Calculations on gallium on a lattice site adjacent to selenium on a lattice site (Ga$_\text{Si}$–Se$_\text{Si}$) in diamond cubic silicon (charge 0, spin 1/2, about C3v symmetry, nucleus: Si with 4 Si at 2.36 Å, 5.83 Å from the atom with the most spin, mean of 6 alike) with HSE06 (remark: probably depends on the cell's size) yield a spin density integrated over the atom's Voronoi cell of 0.008 electrons, a s contribution to the site's PAW-sphere spin magnetisation of 0.002 electrons and a p contribution to the site's PAW-sphere spin magnetisation of 0.001 electrons.
With PBEsol on HSE06 geometries, we obtain for Co on Zr's site in monoclinic ZrO2 (P21/c) (charge 0, spin 5/2, about C1 symmetry, nucleus: Co with 6 O at 1.84 to 2.15 Å, part of the defect and with the most spin) a spin density integrated over the atom's Voronoi cell of 3.038 electrons.